[DFT (PBEsol)] Hf3Ge3N8 (No. 44): formation energy from the elements = -0.75 eV per atom
[PW91] Ga5AlN4P2 (No. 156), neutral Al-on-Ga antisite (Al_Ga) (site 4 of 5), 36-atom supercell, elemental reference states (remark: doubtful: it includes the strain energy of another functional's geometry): formation enthalpy = -1.74 eV
[MACE-MPA-0+D3(BJ) (machine-learned potential)] β-GaSe (P63/mmc), sheet, 3 layers: cleavage energy E_cl = 0.34 J m-2
[DFT (PBE)] wurtzite ZnTe (P63mc), (11-20) surface, 4.4 Å film: avg. NN distance r_NN = 2.587 Å, slab thickness d between the centres of the outermost atoms = 2.588 Å, shortest nearest-neighbor distance = 2.587 Å
[PET-MAD-S 1.6 (machine-learned potential)] Ga3AlP4 (No. 25), neutral Al-on-Ga antisite (Al_Ga) (site 2 of 2), 32-atom supercell, elemental reference states: formation enthalpy = -0.42 eV
[r2SCAN meta-GGA] ZrSiC2 (No. 186), (10-10) facet, slab thickness = 5.7 Å: surface energy per unit area = 1.43 J m-2
[MACE-MPA-0 (machine-learned potential)] rubidium graphite (No. 191), (10-10) facet, slab thickness = 12.8 Å: surface energy per unit area = 2.36 J m-2
[PET-OMat-S (machine-learned potential)] GeSb2SeTe3 (No. 160), free-standing 2D crystal, 1-layer (remark: doubtful: it includes the strain energy of another functional's geometry): formation energy from the elements = -0.11 eV per atom
[PBE+D3(BJ)] Mo2ReS5Se (No. 8), free-standing 2D crystal, thickness of 2 layers: cleavage energy E_cl = 0.59 J m-2
[DFT (PBE)] Ge3CSi12 (No. 6) (remark: doubtful: it includes the strain energy of another functional's geometry): formation energy from the elements = 0.12 eV per atom
[DFT (PBEsol)] AuIn4 (No. 68): V/N = 24.1 Å³ per atom
[SCAN] aragonite-type lead carbonate, (010) facet, slab thickness = 7.9 Å: E_vac − E_CBM = 3.25 eV
[r2SCAN meta-GGA] bismuth oxysulfide (No. 139), neutral S vacancy (V_S), 25-atom supercell, elemental reference states (remark: doubtful: it includes the strain energy of another functional's geometry): formation enthalpy = 3.11 eV
[RPBE] In2AlGaO6 (No. 146) (remark: doubtful: it includes the strain energy of another functional's geometry): energy relative to the composition-weighted average of InGaO3 and InAlO3 in their R3c forms = 3.833 meV per atom
[DFT (PBEsol)] TiCrCl6, free-standing 2D crystal: E_vac − E_CBM = 5.07 eV
[DFT-LDA] ZrTiSe4, free-standing 2D crystal: E_vac − E_F = 5.45 eV
[DFT (PBEsol)] hafnium digermanide, (001) slab, thickness ≈ 9 Å, Lu substituted for the outermost Hf: E_vac − E_F = 3.88 eV
[PET-OMat-S (machine-learned potential)] TiVMnCo (No. 99): Voigt–Reuss–Hill shear modulus = 78.30 GPa, aggregate Young's modulus Y (VRH) = 205.9 GPa, C11 = 316.7 GPa, C12 = 122.5 GPa, C13 = 124.7 GPa, C33 = 291.5 GPa
[DFT-LDA] SnMoS4 (Cm), sheet, 1 layer: density of states N(E) averaged over approximately E_F ± 0.2 eV = 0.317 states/eV per atom
[r2SCAN meta-GGA] wurtzite cadmium(II) sulfide, (11-20) facet, slab thickness = 8.4 Å: E_vac − E_CBM = 4.09 eV; vs experiment: CdS (P63mc): electron affinity 4.5 eV (approximate value)
[DFT (PBE)] Pb2SSe (No. 166), (11-20) facet, slab thickness = 8.6 Å: E_vac − E_CBM = 3.43 eV
[PBE+D3(BJ)] 3R-indium monoselenide, free-standing 2D crystal, 1-layer: cleavage energy E_cl = 0.30 J m-2
[DFT (PBEsol)] strontium orthoplumbate (No. 55), neutral O vacancy (V_O) (next to 1 Pb), 28-site supercell: largest atomic shift in the host crystal = 0.169 Å
[r2SCAN meta-GGA] SiGe (No. 8), neutral Si vacancy (V_Si) (site 4 of 5), 30-site supercell: calculated widest band gap in the vicinity of the Fermi level = 0.256 eV, calculated gap between the highest occupied and lowest unoccupied levels = 0.000 eV; vs experiment: Si0.5Ge0.5 (alloy, amorphous): optical gap 1.45 eV (film, hydrogenated a-Si,Ge:H, about 50 at.% Ge, glow discharge, Tauc plot)